{"formula": "In3AlGeSiAs4", "sg": "No. 8", "case": "donors: 10, acceptors: 10, bias: 0.3", "xc": "HSE06 with spin-orbit coupling", "theoretical excess of its least direct gap over that gap [eV]": 0.00, "density-of-states mass of the n side's electrons [mₑ]": 0.17}
{"formula": "Mg3Zr4N7", "sg": "No. 65", "xc": "r²SCAN+rVV10", "shear modulus [GPa]": 158, "Young's modulus [GPa]": 381}